compound; symmetry; theory; remark; net magnetic moment [μB/atom]
MgMn₂Al; Fm3̄m; DFT-r2SCAN; -; 1.80
B2TeS2; P2/m; r2SCAN+rVV10; -; 0.00
VO; Pm-3m; DFT-r2SCAN; -; 0.04
tetragonal barium dicarbide; -; r2SCAN+rVV10; -; 0.00
Ba₂GaSi₂O₇Cl; P4bm; DFT-HSE06; -; 0.00
YRhOsS₅; P1̄; r2SCAN+rVV10; -; 0.00
monoclinic wolframite-type cupric tungstate; P2/c; r2SCAN+U+rVV10; -; 0.00
Li2RuNbO6; Pc; DFT-r2SCAN; -; 0.00
MnCo2CuInSi; P4mm; DFT-r2SCAN; -; 0.00
RuTcO₄; P4̄2₁m; SCAN; -; 0.00
Na2MgMn2P2F2; Cmce; DFT-r2SCAN; -; 0.00
AlHfVO₆; P2₁/c; DFT-r2SCAN; -; 0.00
V₃Mn₄Ga; R3̄m; DFT-r2SCAN; -; 0.61
CoSi₉; R3̄m; DFT-r2SCAN; -; 0.00
cobalt(II) pyroarsenate; Cc; r2SCAN+U; -; 0.27
SrLaAlTiO6; R3; DFT-r2SCAN; -; 0.00
CrSi₃; C2/m; DFT-r2SCAN; the magnetic order is undecided; 0.01
Tl5PbSi3; R3m; DFT-r2SCAN; -; 0.00
Sc₂V₂O₇; Fd3̄m; DFT-r2SCAN; -; 0.18
NaCa₆Mn₇Te₁₄; P2/c; DFT-r2SCAN; -; 0.00
Te₃S₅; P1̄; r2SCAN+rVV10; -; 0.00
SrMn2ScAsO3; I4mm; DFT-r2SCAN; -; 0.00
Ag2ZnPtS4; P1; r2SCAN+rVV10; -; 0.00
Cu2O(SeO4); C2/c; DFT-r2SCAN; -; 0.00
In₁₃P₁₁S₃; P3; r2SCAN+rVV10; -; 0.00
CaThNb₂O₈; C2; DFT-r2SCAN; -; 0.00
WReN₂; P6₃/mmc; DFT-r2SCAN; -; 0.00
Ba₄H₇; P6₃/mmc; DFT-r2SCAN; the magnetic order is undecided; 0.09
Ga2ZrO3; P-3; DFT-r2SCAN; -; 0.00
Rb₃Ba₇Ni₅Ir₅O₃₀; R3m; DFT-r2SCAN; the magnetic order is undecided; 0.16
Cu2RhTiO6; P-1; DFT-r2SCAN; the magnetic order is undecided; 0.00
Zr₄TaNbN₆; P6̄2m; DFT-r2SCAN; -; 0.00